Calculated properties

PBEsol + Boltzmann transport with a constant mean free path predicts that cubic LiPtIn2 in Fm-3m (relaxed using the r2SCAN functional) (remark: the same calculation in r2SCAN missed its lab check) has an apparent charge-carrier density from the modulus of the mean Hall constant at 295 K of 2.32 ×10²² cm⁻³ and a ratio of Hall mobility to mean free path (in nm) at 295 K of 2.26 cm2/V·s.

RPBE//rev-vdW-DF2 predicts that the reaction CHCHCHCHCHC* → CHCHCCHCHC* + H* on Co(0001) has an intrinsic activation energy of the surface step, from the adsorbed reactant of 0.78 eV.

optB88-vdW//r2SCAN+rVV10 predicts that the reaction O-H* + TiCl4 → O-TiCl3* + HCl on OH-covered Cu2O(100) (5.6 bridging OH per nm²), a model for native Cu oxide (simulation cell cross-section 1.43 nm²) (remark: r2SCAN+rVV10 missed its lab check on barriers) has an ETS relative to the separated reactants of -0.58 eV.

DFT (PBEsol) gives w-GaN:Lu with Lu at 41.7% of cation sites (σ = 0, monodomain, single SQS configuration, Ga28Lu20N48) (remark: not checked against measurements) a piezoelectric constant e33 of 1.82 C m⁻², a piezoelectric constant e31 of -0.55 C m⁻², a piezoelectric constant e15 of -0.26 C m⁻² and a piezoelectric stress constant e31,f of a clamped thin film of -1.69 C m⁻².

PBE0-D3(BJ)//ωB97X-D3(BJ) gives gaseous Mo(C4H6)(CO)⁺ (doublet, cation of: (butadiene)(carbonyl)molybdenum) (remark: a ground state's spin is unsure) an Eel(quartet) − Eel(doublet) of 0.12 eV.

optB88-vdW//rev-vdW-DF2 gives the reaction Pt(cyclo[CH2CH2CHCHCH2CHCHCH])(CH3)2* → Pt(CH3)2* + cyclo[CH2CH2CHCHCH2CHCHCH]* on Si-terminated PtSi(011) (axes b < a < c) (remark: the same calculation in rev-vdW-DF2 missed its lab check; the saddle is mainly another motion than the bond's breaking) an intrinsic activation energy of the surface step, from the adsorbed reactant of 0.96 eV.

HSE06 (relaxed in HSE06) gives vacant O site in amorphous Ga–Zn oxide (Ga:Zn = 5:1) (average over sites) (remark: a learned potential made the glass; not checked against measurements; only 4 of 32 sites gave a value; in r2SCAN it would probably ionise first at some sites) a lowest single-hop barrier (charge 0, the O about it rearrange, while its electrons stay on the same two metals) of 1.26 eV.

DFT (PBEsol) predicts that O atoms dispersed at random in the lattice interstices of cubic NiSi2 in Fm-3m (12.1 defects per 100 lattice sites) (remark: many defects may have changed form on relaxing; not fully relaxed) has a shortest O–O distance of 2.41 angstrom, a closest O···Ni contact of 1.88 angstrom, a closest O···Si contact of 1.64 angstrom, a shortest Ni–Ni distance of 2.84 angstrom, a closest Ni···Si contact of 2.11 angstrom and a shortest Si–Si distance of 2.30 angstrom.

r2SCAN + T-matrix and Boltzmann transport predicts that Fe at the C position (Fe(C)) in 3C-SiC in F-43m (Q = +2 e, N_unpaired = 2, Fe shifted off the lattice site (quasi-interstitial with adjacent vacancy), free-carrier scattering omitted) (remark: this method missed its lab check on dopants that give free carriers; the defect's scattering is probably a little low; leaves out scattering by the defect's spin or reorientation; may not be converged in the phonon mesh) has a defect concentration giving ΔκL/κL,0 = −10% at 300 K of 2.1e+18 per cm³ and a defect concentration giving ΔκL/κL,0 = −50% at 300 K of 4.4e+19 per cm³.

r2SCAN+rVV10 predicts that polar orthorhombic (Pca21) ZrO2 with Ba on 3.12% of the cation sites and compensating vacancies on 1.56% of the O sites ((111) film at -2% biaxial strain, one quasi-random Zr31BaO63 cell, single domain, axis 1 the long one and 3 along the polarization as counted from fluorite) (remark: not checked against measurements) has a substrate-clamped piezoelectric constant d33,f in the out-of-plane direction of -4.30 pm/V.

r2SCAN+rVV10 predicts that a 5-layer stack of BN in Ab Bc Cb Ac Ca stacking (stacking sequence read from the bottom up, capital letters denote anions) (remark: not checked against measurements) has a difference in mean electrostatic potential at the atomic sites (layer 5 minus layer 4, counted from the bottom) of -27.0 mV and an areal density of electrons transferred upward from layer 4 to layer 5 of 0.15 ×10¹² cm⁻².

one-shot HSE06 on r2SCAN+rVV10 orbitals and geometries predicts that an unsupported 5-cation-layer ZrO2 (111) slab cleaved from the monoclinic P21/c phase (double-sided HF adsorption, 1 per side per 49 Å² cell) (remark: not checked against measurements) has an E_surf (mean of both faces, relative to the crystal and free HF at 0 K) of 0.59 J/m², a relative energy ΔE taking the bulk m-phase (P21/c) and isolated HF at 0 K as zero of 181.3 meV per cation and a total-energy change on adsorption per HF added to the pristine slab (negative if stabilizing) of -2.019 eV.

r2SCAN with semicore states predicts that an O atom (bonded to 1 In, 1 Ga and 2 Zn at 1.90 to 2.11 Å) in amorphous In-Ga-Zn oxide (In:Ga:Zn = 2:1:2) (defect-free, quenched sample 1) (remark: such values missed their lab check; a learned potential made the glass) has a NQCC C_Q for ¹⁷O of 1.41 MHz.

ωB97M-V//ωB97X-D3(BJ) predicts that the gas-phase dissociation Hf(OEt)3 → Hf(OEt)2 + OEt (remark: not checked against measurements; a structure keeps a stray imaginary mode) has a BDE at 0 K of 4.72 eV.

LC-ωPBE-D3(BJ)/SMD//B3LYP-D4 predicts that the aqueous oxidation of the Si-Si bond of Si(OH)3-SiH2BH3⁻ (a cluster model of boron-doped silicon) by peracetic acid (3 further explicit waters, etchant at 1 mol/L, one-step oxidation) (remark: this method missed its lab check) has a Gibbs free energy of the reactant complex relative to the separated reactants at 25 °C of 16.3 kJ mol⁻¹, a Gibbs energy of the transition state relative to the separated reactants (2 Si-O bonds form, Si-Si breaks, O-O breaks and 2 H transfers, 25 °C) of 117.5 kJ/mol and a Gibbs free energy of the product complex relative to the separated reactants at 25 °C of -533.0 kJ mol⁻¹.

r2SCAN+rVV10 predicts that HfCl4 on (2×2)-reconstructed GaAs(100) with one H per surface As dimer (not dissociated, surface concentration 0.78E14 cm-2) (remark: not checked against measurements) has an energy of adsorption, negative when adsorption is favorable of -0.90 eV.

hybrid DFT (HSE06) predicts that a Si dangling bond (backed by three Si) near the interface of ZrO2/SiO2 on Si(001) (0.6 Å into the Si from interface 1, the upper (001) face of Si against SiO2) (remark: one site in one model) has a net spin magnetic moment in charge state +1 of 0.00 Bohr magnetons, a shortest bond distance from the Si atom, to a neighboring Si, charge state +1 of 2.301 angstrom and a q_IAO(Si), charge state +1 of 0.18 e.

optB88-vdW//rev-vdW-DF2 predicts that OH adsorbed on Mo/Si-terminated tetragonal MoSi2(110) (remark: the same calculation in rev-vdW-DF2 missed its lab check) has a reaction energy of formation from gaseous H2O and gaseous H2 of -0.91 eV.

r2SCAN with half a core hole gives an O atom (of a hydroxyl; neighbours Ga at 1.86 Å (which has 4 O), Ga at 1.90 Å (4 O); H at 1.033 Å; 1.03 Å from the defect) at interstitial H (charge +1; as a hydroxyl; nearest metals Ga at 2.3 Å, Ga at 2.3 Å, Zn at 2.5 Å, In at 2.9 Å and In at 3.0 Å) in low-density amorphous InGaZnO4 (5.53 g/cm³) (spectrum broadened by 1 eV, photon energies calibrated using the experimental ZnO peak) (remark: such values missed their lab check; a learned potential made the glass; includes a lasting rearrangement of the glass) an O K-edge onset energy (σ = 0.25 Mb) of 534.22 eV, an E_centroid (O K-edge XAS, 528–548 eV) of 540.59 eV, a X-ray absorption peak energy Ep (O K edge, 1st of 2 peaks) of 538.1 eV and an absorption peak position E_peak at the O K edge (peak 2 of 2) of 541.4 eV.

PW6B95-D3(BJ)//ωB97X-D3(BJ) gives gaseous MoBr4 (remark: the singlet is spin-contaminated, so the true gap may be twice this) a singlet energy relative to the triplet of 31.6 kJ mol⁻¹.

ωB97M-V/SMD//B3LYP-D4 predicts that the second intermediate in the aqueous cleavage of the B-N bond of B(OH)2-NHB(NH2)2 (a cluster model of boron nitride) by HF with H3O⁺ (3 further explicit waters, etchant at 1 mol/L, its parts already together, associative path; at this point: adduct) has a Wiberg bond order (WBO) of the boron–nitrogen bond to the leaving group of 0.56, an IAO net charge q(B) of the central atom of 0.95 e, a leaving N atom charge (IAO) of -0.75 e and a Wiberg index of the B–F bond just formed of 0.71.

r2SCAN+rVV10 predicts that polar orthorhombic (Pca21) Hf0.25Zr0.75O2 with Y on 12.5% of the cation sites and compensating vacancies on 3.12% of the O sites (stress-free, one quasi-random Zr21Hf7Y4O62 cell) (remark: not checked against measurements; a more distorted form of the stress-free polar phase is lower) has a Hill-averaged bulk modulus of 208 GPa and a polycrystalline shear modulus in the Hill approximation of 87 GPa.

ωB97X-D3(BJ) predicts that gaseous In(OMe)2⁺ (singlet, cation of: dimethoxoindium) has a central atom–ligand distance d(In–O) of 1.882 angstrom and an O–In–O interatomic angle of 170 degrees.

harmonic transition-state theory on r2SCAN+rVV10//rev-vdW-DF2 predicts that the bond-breaking step that turns adsorbed CH3CNCH3 into adsorbed CH3NCCH2 plus hydrogen adatom on Al/Ni-terminated NiAl(110) (remark: the same calculation in rev-vdW-DF2 missed its lab check on barriers) has a log10(kf/s⁻¹) at 200 °C of 2.6, a log10(kf/s⁻¹) at 300 °C of 4.3, a log10(kf/s⁻¹) at 400 °C of 5.5 and a log10 of the reverse rate constant in s⁻¹ at 300 °C, per site at unit coverages of 5.0.